formula; symmetry; system; theory; remark; result
wurtzite AlN containing 33.3 at.% gadolinium relative to total cations; -; stress-free, one quasi-random Al32Gd16N48 cell; DFT-r2SCAN; -; "basal-plane static dielectric constant at fixed strain 10.87; clamped static relative permittivity along the c axis 13.88"
reaction of [TaO(OH)3(H2O)2] with HSO4⁻ and H⁺ in water to give [Ta(SO4)(OH)3(H2O)2] and H2O; -; ligand, in any protonation state: sulfate; r2SCAN-D4/SMD//B3LYP-D4 with 12 explicit outer waters; not checked against measurements, and ωB97M-V/SMD's mean absolute error on binding constants is 1.8 log units; log K at 25 °C 2.5
isolated Nb adatom on clean Ta-terminated θ-TaN(0001); -; -; r2SCAN+rVV10; "this method missed its lab check on barriers; the program warned about an electronic state; the slab's magnetism may be an artefact"; Ea for hopping along the fast-diffusion direction 0.165 eV
reaction CNH2* → NH2* + C* on Si-terminated hexagonal MoSi2(10-11); -; -; harmonic transition-state theory on r2SCAN+rVV10//rev-vdW-DF2; the same calculation in rev-vdW-DF2 missed its lab check on barriers; "log10 of the forward rate constant in s⁻¹ at 200 °C -1.6; log10 of the forward rate constant in s⁻¹ at 300 °C 0.9; log10 of the forward rate constant in s⁻¹ at 400 °C 2.6; log10 of the reverse rate constant in s⁻¹ at 300 °C, per site at unit coverages -9.7"
reaction SO2Cl(g) + e⁻ → SOCl⁺(g) + O(g) + 2e⁻; -; -; PBE0-D3(BJ)//ωB97X-D3(BJ); not checked against measurements; 0 K thermochemical limit for the reaction 13.28 eV
Si3N4/Si(111) stack; -; model's only N atom bonded to three Si and one H in the amorphous Si3N4 in a stack; PBEsol on HSE06 geometries; "atoms' shifts narrowly missed their lab check; one small model of the interface"; initial-state N 1s BE shift vs. the mean BE inside a-Si3N4 1.81 eV
InGaZnO4; P2/m; N on O's site next to N on O's site, with its cations ordered, in its lowest form at each charge; DFT-HSE06; "the supercell may bias an open shell's anisotropy; a charge isn't stable at this strain; not checked against measurements"; "hydrostatic strain-induced shift in formation energy for charge state q = +1 at ΔV/V = +1.5%, with EF at the valence band maximum -76 meV; change in defect formation energy at +2% biaxial strain in the (001) plane for charge state +1, with the Fermi level at the VBM 205 meV"
monoclinic (P21/c) Hf0.5Zr0.5O2 with Al on 3.12% of the cation sites and F on 1.56% of the anion sites; -; stress-free, one quasi-random Zr16Hf15AlO63F cell; HSE06 on r2SCAN+rVV10 geometries; not checked against measurements; energy relative to the polar o-phase (Pca2_1) -64.6 meV per formula unit
SiH2Br2* on Si-terminated TaSi2(10-12); -; -; detailed balance with unit sticking on rev-vdW-DF2; "this method missed its lab check on binding energies; some starts fell apart, so it may be short-lived"; "lg(k_des/s⁻¹) at T = 200 °C 6.7; lg(k_des/s⁻¹) at T = 300 °C 8.5; lg(k_des/s⁻¹) at T = 400 °C 9.7"
amorphous indium gallium zinc oxide with an atomic ratio of In:Ga:Zn = 1:3:2; -; "O atom (bonded to 2 Ga and 1 Zn; 3.11 Å from the defect) at an O vacancy (charge 0; the missing O was bonded to 3 Ga; nearest metals Ga at 1.4 Å, Ga at 1.6 Å, Ga at 3.3 Å, Zn at 3.3 Å and Zn at 3.3 Å)"; LAK on r2SCAN geometries; "such values missed their lab check; a learned potential made the glass"; ¹⁷O quadrupolar coupling constant C_Q 3.76 MHz
Ir(MeCp)(chd) adsorbed on Ir(111) precovered with 5.0 O per nm²; -; 1.61 nm² cell, chd: 1,3-cyclohexadiene; optB88-vdW//rev-vdW-DF2; the same calculation in rev-vdW-DF2 missed its lab check on clean surfaces; "E_ads (negative if bound) -1.51 eV; ΔΔE_ads vs. clean surface (positive = weaker binding) -0.25 eV"
gas-phase dissociation SnMeI⁻ → SnMe⁻ + I; -; -; ωB97M-V//ωB97X-D3(BJ); not checked against measurements; 0 K dissociation energy 3.27 eV
gas-phase protolysis Rh(Me-amd)(CO)2 + HCl → RhCl(CO)2 + HMe-amd; -; HMe-amd: N,N'-dimethylacetamidine, Me-amd: N,N'-dimethylacetamidinate; ωB97M-V//ωB97X-D3(BJ); -; "Eckart tunneling correction factor for the highest transition state at 100 °C 1; Eckart tunneling correction factor for the highest transition state at 200 °C 1; Eckart tunneling correction factor for the highest transition state at 300 °C 1; Eckart tunneling correction factor for the highest transition state at 400 °C 1"
c-elemental silicon; -; point defect Ir_{Si}, charge +1; DFT-r2SCAN; -; off-centre shift of iridium relative to the lattice site 0.00 Å
a-SiO2 in the dried state (surface concentration of free OH: 1.4/nm²) with Si sites that are strained and exposed; -; reaction O-H* + SiHCl3 → O-SiHCl2* + HCl, 1.45 nm² cell; ωB97M-V//r2SCAN+rVV10; "not checked against measurements; one patch of a glass that a learned potential made; the slab has a lower form"; "energy of the adsorbed products relative to the separated reactants -0.83 eV; ΔE, separated reactants → separated products -0.60 eV; desorption energy E_des of the gas-phase product 0.23 eV"
hydroxylated m-ZrO2(-111) slab carrying 4.5 bridging OH per nm²; -; "reaction [C6H6N]* + Ru(tmm)(CO)3 → [C6H6N]Ru(tmm)(CO)2* + CO (Ru(tmm)(CO)3 = tricarbonyl(trimethylenemethane)ruthenium) at a full inhibitor layer of aniline (bound by aniline + OH* → C6H6N* + H2O; 2.3 per nm²), less one molecule per cell,, 1.33 nm² cell"; rev-vdW-DF2//r2SCAN+rVV10; not checked against measurements; energy of the adsorbed products relative to the separated reactants 0.80 eV
polar orthorhombic ZrO2 (space group 29) with cation-site Ba at 3.12% and compensating O vacancies on 1.56% of the O sublattice; -; clamped to the polar phase's (001) plane at -2% biaxial strain, in its own lowest orientation, one quasi-random Zr31BaO63 cell; r2SCAN+rVV10; not checked against measurements; "min(apc, bpc, cpc) 4.961 Å; intermediate pseudocubic lattice parameter 5.186 Å; largest pseudocubic lattice parameter 5.310 Å"
amorphous Al2O3 with 7.2 OH per nm²; -; "reaction O-H* + MoCl5 → O-MoCl4* + HCl at a full inhibitor layer of ethanethiol (bound by EtSH + OH* → C2H5S* + H2O; 4.5 per nm²), less one molecule per cell,, 1.11 nm² cell, gas at 10 Pa"; transition-state theory on rev-vdW-DF2//r2SCAN+rVV10; "not checked against measurements; one patch of a glass that a learned potential made; the slab has a lower form; with estimated vibrations"; "Ea(from adsorbed state, 400 °C) in the Arrhenius rate law 0.76 eV; common logarithm of the forward reaction rate coefficient (per second, from the adsorbed state) at 400 °C 7.5; decadic logarithm of the reverse reaction rate constant, k in s⁻¹, at 400 °C 9.1; log10 of the reaction probability at 400 °C -1.6"
Ge diffusion along the Σ9 (221)[1-10] symmetric tilt grain boundary in fcc Cu; -; -; DFT-PBEsol; the same calculation in r2SCAN missed its lab check; "Ge_Cu–V_Cu pair migration barrier along [1-10] 0.45 eV; Ge_Cu–V_Cu pair migration barrier along [11-4] 0.49 eV; energy barrier for Ge interstitial or interstitialcy migration along [1-10] 0.40 eV; energy barrier for Ge interstitial or interstitialcy migration along [11-4] 0.53 eV"
bare ZrN(100) surface; -; etch step Cl2(g) → 2 Cl (each on 1 Zr) (Cl2 breaking its Cl-Cl bond), 1.36 nm² cell; r2SCAN+rVV10; "not checked against measurements; its electronic state is in doubt"; energy of the product relative to the separated reactants -7.09 eV
gas-phase reaction Si(NMe2)3(OH) → Si(NMe2)3 + OH; -; -; PBE0-D3(BJ); not checked against measurements; "bond dissociation enthalpy at 298 K 533.9 kJ/mol; reaction entropy change at 298 K, 1 bar 170 J/(mol K)"
polar Pca2₁ phase of ZrO2 with 3.12 cat.% Ce; -; stress-free, one quasi-random Zr31CeO64 cell, uniform polarization reversal with the polar and spacer layers swapping roles; DFT-PBEsol; "the same calculation in r2SCAN+rVV10 missed its lab check; real films switch at far lower fields"; "intrinsic coercive field from the maximum slope of the switching path, forward 9.5 MV/cm; Ec,int from the path's maximum slope, backward direction 9.7 MV/cm"
Ca_ads on the Ca/Si-terminated (10-11) surface of CaSi2 (R-3m); -; ideal cut, lowest-energy termination; DFT-PBEsol; "the same calculation in r2SCAN missed its lab check on pure metals' adatoms; uses lower magnetic states in which it wasn't relaxed; this ideal face wouldn't be stable in equilibrium"; "diffusion barrier Em along [010] 1.08 eV; activation energy Q for [010] diffusion, formation plus migration, at exact stoichiometry and 300 °C 1.77 eV"
elementary step AlH(CH3)Br* + * → AlH(CH3)* + Br* on Al3Ti(110) with Al termination; -; -; RPBE//rev-vdW-DF2; -; "intrinsic activation energy of the surface step, from the adsorbed reactant 0.11 eV; apparent activation barrier, referenced to the gas-phase reactant -1.06 eV"
gaseous Ti(NMe2)(OH)2; -; name: (dimethylamido)dihydroxotitanium; ωB97M-V without VV10//ωB97X-D3(BJ); -; magnitude of the dipole moment 0.89 D
monoclinic hafnium dioxide; P21/c, monoclinic; point defect Rh_{Hf}, charge -1, atom: Hf with 7 O at 2.06 to 2.24 Å, 3.8 Å from the defect; PBEsol ΔSCF on r2SCAN geometries; "such values missed their lab check, which had only other elements; the frozen core may make Hf's shifts 10 to 20% too large"; Hf 4f core-level binding energy shift from the defect-free crystal -0.40 eV
Si4O5N2 on (001) silicon; -; Si dangling bond (backed by three Si, a centre of the Pb family) with added F near the interface, 0.9 Å into the Si from interface 1; DFT-HSE06; "one site in one model; the site was built around H, so may be tight; a lower structure may be missing; not checked against measurements"; "binding energy of F relative to a free F atom (positive if bound), charge state 0 before and after binding 5.12 eV; energy required to remove F as a free atom with EF at the top of the Si valence band 5.12 eV; Eb vs. free F atom (EF at Si midgap, positive if bound) 5.12 eV; F binding energy with respect to the isolated atom, Fermi energy at the conduction-band edge of Si (positive if binding is favourable) 5.07 eV"
rupture of the Si–N linkage upon OH⁻ attack on Si(NH2)2(OH)–NH2 (a molecular model of silicon nitride) in aqueous media; -; 3 further explicit waters, etchant at 1 mol/L, associative path; ωB97M-V/SMD//B3LYP-D4; this method missed its lab check; "relative Gibbs energy of the pre-reactive complex (25 °C, separated reactants as zero) 7.8 kJ/mol; ΔG at 25 °C from the separated reactants to the first transition state (Si–O bond formation with hydrogen transfer) 64.1 kJ/mol; Gibbs energy change from the separated reactants to the first intermediate (adduct) at 25 °C 31.4 kJ/mol; ΔG(separated reactants → TS2) at 25 °C (H transfer) 42.6 kJ/mol; Gibbs energy ΔG of the 2nd intermediate (addition complex) relative to the infinitely separated reactants at 25 °C 17.0 kJ/mol; relative Gibbs energy of TS3 (Si-N scission, 25 °C, separated reactants = 0) 17.8 kJ/mol"
the reaction CHCHCHCHC* + O* → CCHCHCHC* + OH* on Ru(0001); -; -; harmonic transition-state theory on r2SCAN+rVV10//rev-vdW-DF2; the same calculation in rev-vdW-DF2 missed its lab check on barriers; "200 °C forward rate constant per site at unit coverages, log10(k/s⁻¹) -2.0; 300 °C forward rate constant per site at unit coverages, log10(k/s⁻¹) 0.7; 400 °C forward rate constant per site at unit coverages, log10(k/s⁻¹) 2.6; log10 of the reverse rate constant in s⁻¹ at 300 °C, per site at unit coverages 3.5"
the gas-phase ion-pair formation e⁻ + SiFBr → SiF⁺ + Br⁻ + e⁻; -; -; PBE0-D3(BJ)//ωB97X-D3(BJ); not checked against measurements; 0 K thermochemical limit for the reaction 8.17 eV
In-Zn-O in the amorphous phase (In:Zn at. ratio 1:2); -; "Zn atom (bonded to 4 O and 1 H; to 4 O without the defect; 1.72 Å from the defect) at an O vacancy holding two H (charge 0; as two H on metals; the missing O was bonded to 2 In and 2 Zn; nearest metals Zn at 1.9 Å, In at 2.1 Å, In at 2.2 Å, Zn at 3.0 Å and Zn at 3.3 Å)"; HSE06 on r2SCAN geometries; "such values missed their lab check; a learned potential made the glass"; nuclear quadrupole coupling constant C_Q of ⁶⁷Zn -17.3 MHz
gas-phase ion-pair formation e⁻ + Si(OH)(OMe)3 → Si(OMe)3⁺ + OH⁻ + e⁻; -; -; PBE0-D3(BJ)//ωB97X-D3(BJ); not checked against measurements; 0 K thermochemical limit for the reaction 10.23 eV